## Ca vacancy on the Ca termination of I4/mmm-phase Al$_4$Ca(001), non-reconstructed surface, lowest-γ termination
RPBE results
remark: not checked against measurements; uses lower magnetic states in which it wasn't relaxed; this ideal face wouldn't be stable in equilibrium
effective formation energy at 300 °C relative to the stoichiometric bulk crystal: -0.15 eV

## gaseous Ir(EtCp)(cod), cod: 1,5-cyclooctadiene
PBE0-D3(BJ) results
magnitude of the electric dipole moment, μ: 1.25 D
HOMO energy (E$_{HOMO}$): -5.56 eV
calculated HOMO-LUMO gap (E$_{LUMO}$ − E$_{HOMO}$): 5.35 eV
zero-point energy: 851.4 kJ/mol
standard-state entropy at 298 K: 506 J/(mol K)

## ZnInGaO4 (R3m), Be on Zn's site, ordered model, neutral, 1e20 defects/cm³, averaged over directions
r²SCAN + T-matrix and Boltzmann transport results
remark: this method missed its lab check; the real, disordered material conducts heat much less well
lattice thermal conductivity at 300 K with defect scattering from the mass difference only: 23.2 W/(m K)
lattice thermal conductivity at 300 K with defect scattering from force-constant changes only: 23.0 W/(m K)

## MgO, magnesium–oxygen divacancy (V$_{Mg}$–V$_{O}$), charge -1, spin 1/2, about C4v symmetry, nucleus: O with 6 Mg at 2.09 to 2.11 Å, 4.67 Å from the atom with the most spin, mean of 4 alike
DD-PBE0 on HSE06 geometries results
¹⁷O Fermi contact term: -1.34 MHz
¹⁷O dipolar hyperfine coupling T (A∥ = a$_{iso}$ + 2T): -0.15 MHz
quadrupolar coupling constant χ of oxygen-17: -0.04 MHz
net spin within the atom's Voronoi cell: 0.001 electrons

## zinc blende Si$_{0.5}$Ge$_{0.5}$ (F$\bar{4}$3m), nitrogen-on-silicon substitution (N$_{Si}$), an ordered alloy, charge 0, spin 1/2, about Td symmetry, nucleus: Ge with 1 N at 2.13 Å and 3 Si at 2.44 Å, with the most spin, mean of 4 alike
r²SCAN on HSE06 geometries results
net spin within the atom's Voronoi cell: 0.092 electrons

## HfCl$_4$ on the (0001) face of α-quartz SiO$_2$ with 9.7 F per nm², coverage 0.70 × 10¹⁴ cm⁻², molecular state
RPBE-D3//r²SCAN+rVV10 results
remark: not checked against measurements
binding energy to the surface (negative if bound): -0.28 eV

## gas-phase ion-pair formation e⁻ + Sn(OH)(acac) → Sn(acac)⁺ + OH⁻ + e⁻, acac: acetylacetonato
r²SCAN-D4//ωB97X-D3(BJ) results
remark: not checked against measurements
E$_{th}$ (thermochemical, 0 K): 8.05 eV

## polar orthorhombic (Pca21) HfO$_2$ with Nd on 6.25% of the cation sites and compensating vacancies on 1.56% of the O sites, film orientation (111), 0% biaxial strain, Hf$_{30}$Nd$_2$O$_{63}$ simulation cell, one quasi-random structure
PBEsol results
remark: not checked against measurements
a-axis lattice constant: 5.249 Å
unit-cell parameter b: 5.043 Å
unit-cell dimension along the c axis: 5.086 Å

## 180° (110) wall between ferroelectric domains of Pca21 orthorhombic HfO$_2$, with the tetragonal pattern reversed and the polar layers in register
PBEsol results
remark: not checked against measurements
areal energy density of the domain wall: 165.7 mJ/m²
domain-wall migration barrier for a one-step shift of the whole wall, with O staying in its cation tetrahedron: 627.9 mJ/m²
change in polarization across the wall, with oxygen staying in its cation tetrahedron: 108.7 μC/cm2

## a 2-atom W cluster on monolayer h-BN, lowest form found, unreacted with the surface
rev-vdW-DF2 results
remark: the same calculation in r2SCAN+rVV10 missed its lab check; the flat form isn't level
energy per atom to break the cluster up completely into isolated adatoms on the surface: 2.62 eV
reaction energy for cluster(N) → cluster(N−1) + isolated adatom, all adsorbed: 5.25 eV
energy per atom relative to the bulk metal: 5.76 eV
binding energy per atom relative to free atoms (positive = bound): 2.98 eV

## Rh (Fm$\bar{3}$m), pure shear stress on the (110) plane in the [001] direction
r2SCAN results
remark: run without spin, though a magnetic state lies lower at the highest stress
minimum phonon frequency over q-points commensurate with a small supercell at a shear strain of 7% (excluding acoustic modes at Γ, imaginary given as negative): 2.85 THz
minimum phonon frequency over q-points commensurate with a small supercell at a shear strain of 10.5% (excluding acoustic modes at Γ, imaginary given as negative): 1.75 THz

## Si(110) with a monolayer of H (one on each outermost Si atom), etch step (*Si)(*SiH)2SiH + H(g) → (*SiH)2SiH2 + *Si• (H• breaking the Si-Si back bond), 1.25 nm² supercell
HSE06-D3(BJ)//r²SCAN+rVV10 results
remark: not checked against measurements
reaction energy from separated reactants to product: -0.87 eV

## bare Al(111), Cl atom (bonded to Si, and to Al of the surface; one of 2 alike) of intact adsorbed SiH2Cl2, coverage 0.91 per nm²
r²SCAN ΔSCF on r²SCAN+rVV10 geometries results
remark: its lab check passed, but had no case like this; partly dissociated, with a bond stretched by over 18%; at best metastable, as a reacted form is lower
E$_B$(Cl 2p3/2) (E$_F$ = 0, calibrated to one experimental line): 198.85 eV

## yttrium substituted for hafnium in a stack of orthorhombic Hf$_{0.5}$Zr$_{0.5}$O$_2$ sandwiched between TiN(111) electrodes with 5.6 extra oxygen atoms per square nanometer, at interface 1, 2.9 Å from the electrode's outer plane, bonded to 7 O, 6.3×10¹³ per cm²
HSE06 results
remark: one site in one model; run without spin; a hybrid's energy for a metal is a doubtful reference; not checked against measurements
formation energy at the electrode's Fermi level (against hcp Y and hcp Hf): -1.76 eV

## elementary step *PtCl2(CO)2 + *SiI3 → *PtCl(CO)2 + *SiClI3 on the Si-terminated (011) surface of PtSi (b < a < c setting)
harmonic transition-state theory on rev-vdW-DF2 results
remark: this method missed its lab check on barriers; a bond is so stretched that an adsorbate may be little more than its pieces; a pose with a barely broken bond is lower; the path may rise further; only an estimate, as no saddle converged
lg(k$_{rev}$/s⁻¹) at 300 °C, site-normalised, unit coverages: 13.1

## reaction Ti(CH3)2Cp2* → Ti(CH3)Cp2* + CH3* on Si-terminated C54-TiSi2(111)
harmonic transition-state theory on RPBE//rev-vdW-DF2 results
remark: the barrier may be too low, as DFT didn't follow the whole path
lg(k$_{rev}$/s⁻¹) at 300 °C, site-normalised, unit coverages: 7.2
log10 of the reactive uptake coefficient per gas-surface collision at T = 300 °C: -9.7